First-principles data

1. monoclinic HfO2(-111) hydroxylated to 2.3 bridged and 2.3 terminal OH groups/nm², surface Hf atom (bonded to 6 O, and to Cl of the adsorbate; 1.9 Å below the adsorbate-free surface's top heavy atom; one of 3 alike) beside reacted GeCl4 (split into Cl3Ge (on Hf and O) and Cl (on Hf)), coverage 0.76 per nm²: HSE06 ΔSCF on r²SCAN+rVV10 geometries (remark: its lab check passed, but had no case like this; other products may be lower; less sure for a transition metal in a compound) core-level Hf 4f7/2 binding-energy shift (relative to the substrate's own line) 0.09 eV